Q: What does r2SCAN meta-GGA give for YFeNiPt3 (P-6m2) (remark: doubtful: it includes the strain energy of another functional's geometry)?
A: The alloy formation enthalpy from the P-6m2 parent compounds YFeNi4 and YFePt4 is -85.63 meV atom⁻¹.